With r2SCAN, we obtain for the Al2Zn2Ba(112) surface (I4/mmm) (outermost layer Zn, subsurface BaAl2) an E_vac − EF of 3.08 eV.
With r2SCAN, we obtain for the (10-11) surface of Sc4NiPt2Zn (R-3m) (ending in Zn over Sc) an E_vac − EF of 3.67 eV.
With r2SCAN, we obtain for the (110) surface of B2 VRu (Pm-3m) (ending in VRu over VRu) an E_vac − EF of 4.81 eV.
With r2SCAN, we obtain for the CeMg2Si2-type Pd2BaAs2(101) surface (outermost layer As, subsurface BaPd) an E_vac − EF of 3.90 eV.
Calculations on the IrTa3Zr2(10-10) surface (P6_3/mmc) (outermost layer Zr2Ta, subsurface 2 Ta) with r2SCAN yield an E_vac − EF of 3.88 eV.
Calculations on the (010) surface of NdRh3Si2 (Imma) (ending in Si over 2 Rh) with r2SCAN yield an E_vac − EF of 4.81 eV.
Calculations on the V4C3(110) surface (Cmmm) (outermost layer half a layer of C, subsurface 2 V) with r2SCAN yield an E_vac − EF of 5.11 eV.
With r2SCAN, we obtain for the C15 Cr2Ti(311) surface (outermost layer Cr, subsurface Ti) an E_vac − EF of 4.01 eV.
Calculations on the Sn2Zn3Ru2(001) surface (Pnma) (outermost layer Sn, subsurface Zn) with r2SCAN yield an E_vac − EF of 4.48 eV.
Calculations on the MoRh2O6(110) surface (P4_2/mnm) (outermost layer O (out of 3 O), subsurface 2 O (out of 3 O) and Rh4Mo2O6) with r2SCAN yield an E_vac − EF of 6.06 eV.
With r2SCAN, we obtain for the Ga4Pd3IrLa2(001) surface (P-4m2) (outermost layer La, subsurface Pd) an E_vac − EF of 2.21 eV.
Calculations on the Pt3NiB2(001) surface (C2/m) (outermost layer PtB, subsurface Ni) with r2SCAN yield an E_vac − EF of 4.82 eV.
Calculations on the La5Sb3(0001) surface (P6_3/mcm) (outermost layer half a layer of La, subsurface La3Sb3) with r²SCAN+rVV10 yield an E_vac − EF of 2.45 eV.
Calculations on the Ir3Ca5O12(11-20) surface (P-62m) (outermost layer 2 O, subsurface 2 Ca and O) with r2SCAN yield an E_vac − EF of 4.75 eV.
With r2SCAN, we obtain for the V4Ba12O19(110) surface (C2/m) (outermost layer Ba2O (out of Ba4O), subsurface 2 O) an E_vac − EF of 2.14 eV.
With r2SCAN, we obtain for the (010) surface of ZrFe4Si2 (Pnnm) (ending in Fe over Fe and Si) an E_vac − EF of 4.10 eV.
Calculations on the HfMnCuSe4(011) surface (Imma) (outermost layer half a layer of Mn, subsurface Cu) with r2SCAN yield an E_vac − EF of 4.94 eV.
Calculations on the RuBa3O7(101) surface (P4/mbm) (outermost layer BaO, subsurface O) with r2SCAN yield an E_vac − EF of 4.67 eV.
Calculations on the AgNi4Zr(111) surface (F-43m) (outermost layer Ag, subsurface Ni) with r2SCAN yield an E_vac − EF of 4.81 eV.
With r2SCAN, we obtain for the Ti2ZrScAs2(101) surface (I4mm) (outermost layer Sc, subsurface As) an E_vac − EF of 3.14 eV.
Calculations on the Al10Ru2Gd(110) surface (Cmcm) (outermost layer 3 Al, subsurface 2 Al) with r2SCAN yield an E_vac − EF of 4.00 eV.
With r2SCAN, we obtain for the (021) surface of Ti3AlC (Cmcm) (ending in Al over half a plane of Ti and C) an E_vac − EF of 4.17 eV.
With r2SCAN, we obtain for the Ir2CaBa3O9(01-12) surface (P-3m1) (outermost layer half a layer of O, subsurface BaIr) an E_vac − EF of 3.88 eV.
With r2SCAN, we obtain for the (110) surface of EuFe4P12 (Im-3) (ending in P over 2 P) an E_vac − EF of 4.57 eV.